| Compound | Symmetry | Case | Functional | Result |
|---|---|---|---|---|
| In$_3$CuPt$_2$La$_3$ | P-62m, no. 189 | +1.5% shear deformation between [0001] and [1-100] | r²SCAN | mean distance to the nearest neighbour 2.922 Å; shortest distance from In to its first shell of neighbours 2.750 Å; longest distance from In to its first shell of neighbours 3.515 Å |
| TiSeO$_5$ | C2/c, no. 15 | lattice fixed to that of MnSeO$_5$ | r²SCAN | mean distance to the nearest neighbour 1.693 Å; mean distance from the Ti site to its 6 nearest neighbours 1.940 Å |
| NiPtPdMn | Pmmm, no. 47 | lattice fixed to that of MnCoPtNi | GGA-PBEsol | mean distance to the nearest neighbour 2.550 Å; mean distance from the Pd site to its 12 nearest neighbours 2.564 Å |
| Sn$_4$GeSiC$_2$ | Pm, no. 6 | under uniaxial strain of +4.5% in the [100] direction, other dimensions fixed | r²SCAN | mean distance to the nearest neighbour 2.165 Å; shortest distance from Sn to its first shell of neighbours 2.331 Å; longest distance from Sn to its first shell of neighbours 2.981 Å |
| MoBaF$_6$ | R-3, no. 148 | +3.38% shear deformation between [11-20] and [0001] | GGA-PBEsol | mean distance to the nearest neighbour 2.029 Å; shortest distance from F to its first shell of neighbours 1.955 Å; longest distance from F to its first shell of neighbours 1.961 Å |
| RbIrSbO6 | P312 | on the lattice of RbIrAsO6 | r²SCAN | mean distance to the nearest neighbour 2.024 Å; mean distance from the Sb site to its 6 nearest neighbours 1.971 Å |
| Ta$_2$LaGe$_2$ | I4/mmm, no. 139 | +1.5% biaxial strain in (100), no Poisson relaxation | r²SCAN | mean distance to the nearest neighbour 2.809 Å; shortest distance from La to its first shell of neighbours 3.230 Å; longest distance from La to its first shell of neighbours 3.230 Å |
| BaAs | P-6m2, no. 187 | lattice fixed to that of BaSb | r²SCAN | mean distance to the nearest neighbour 3.115 Å; mean distance from the As site to its first shell of neighbours 2.636 Å |
| VPtSe3Te | #8 | +3% biaxial strain parallel to (100), zero out-of-plane strain | r2SCAN+D3(BJ) | mean distance to the nearest neighbour 2.506 Å; shortest distance from Te to its first shell of neighbours 2.645 Å; longest distance from Te to its first shell of neighbours 2.811 Å |
| Zn$_5$NiTi$_2$ | I4/mmm, no. 139 | +1% biaxial strain in (110), no Poisson relaxation | r²SCAN | mean distance to the nearest neighbour 2.629 Å; shortest distance from Zn to its first shell of neighbours 2.596 Å; longest distance from Zn to its first shell of neighbours 2.880 Å |
| PbAg$_2$SSe$_2$ | Cmc2$_1$, no. 36 | lattice fixed to that of Ag$_2$SnSSe$_2$ | r²SCAN | mean distance to the nearest neighbour 2.543 Å; mean distance from the Pb site to its 4 nearest neighbours 2.608 Å |
| Ga$_5$InAu$_2$Sr$_2$ | C2, no. 5 | lattice fixed to that of Sr$_2$Zn$_2$InGa$_5$ | r²SCAN | mean distance to the nearest neighbour 2.728 Å; mean distance from the Au site to its 5 nearest neighbours 2.628 Å |
| SnCoFeCuGe | Pmma, no. 51 | 90° magnetic spiral | GGA-PBEsol | mean distance to the nearest neighbour 2.465 Å |
| URh2Si2 | I4/mmm | +3.6% biaxial strain in the (110) plane, other dimensions held | GGA-PBEsol | mean distance to the nearest neighbour 2.557 Å; shortest distance from Si to its first shell of neighbours 2.431 Å; longest distance from Si to its first shell of neighbours 2.474 Å |
| Pb$_4$GeSe$_2$Te$_3$ | I4mm, no. 107 | lattice fixed to that of Pb$_4$SnSe$_2$Te$_3$ | HSE | mean distance to the nearest neighbour 2.932 Å; mean distance from the Ge site to its 6 nearest neighbours 3.146 Å |
| SnSi$_8$C | R3m, no. 160 | under uniaxial strain of -2.4% in the [11-20] direction, other dimensions fixed | r²SCAN | mean distance to the nearest neighbour 2.232 Å; shortest distance from Sn to its first shell of neighbours 2.472 Å; longest distance from Sn to its first shell of neighbours 2.566 Å |
| In6AsP5 | P31m | +1.5% shear strain between [11-20] and [1-100] | HSE | mean distance to the nearest neighbour 2.557 Å; shortest distance from P to its first shell of neighbours 2.543 Å; longest distance from P to its first shell of neighbours 2.566 Å |
| BaSiO3 | Pm-3m | on the lattice of SrSiO3 | HSE | mean distance to the nearest neighbour 1.978 Å; mean distance from the Ba site to its 12 nearest neighbours 2.583 Å |
| Zr2GeP3 | P-4m2 | on the lattice of Zr2GeAs3 | r²SCAN | mean distance to the nearest neighbour 2.721 Å; mean distance from the P site to its first shell of neighbours 2.940 Å |
| C$_{13}$H$_{11}$Br$_2$N$_2$Sb | Cm, no. 8 | +1.6% biaxial strain in (001), no Poisson relaxation | r²SCAN | mean distance to the nearest neighbour 1.292 Å; shortest distance from Br to its first shell of neighbours 2.728 Å; longest distance from Br to its first shell of neighbours 3.043 Å |
| Cu$_4$Pd$_2$Co | R3m, no. 160 | lattice fixed to that of CoPd$_2$Ni$_4$ | GGA-PBEsol | mean distance to the nearest neighbour 2.507 Å; mean distance from the Cu site to its 12 nearest neighbours 2.545 Å |
| MgSe2 | Pa-3 | on the lattice of MgTe2 | GGA-PBEsol | mean distance to the nearest neighbour 2.611 Å; mean distance from the Se site to its 4 nearest neighbours 2.835 Å |
| Ga$_6$Hf$_{10}$N | P-31m, no. 162 | +0.75% shear deformation between [11-20] and [1-100] | r²SCAN | mean distance to the nearest neighbour 2.572 Å; shortest distance from Ga to its first shell of neighbours 2.734 Å; longest distance from Ga to its first shell of neighbours 3.470 Å |
| GaAlO$_3$ | C2/c, no. 15 | lattice fixed to that of ScGaO$_3$ | HSE | mean distance to the nearest neighbour 1.930 Å; mean distance from the Al site to its 6 nearest neighbours 2.057 Å |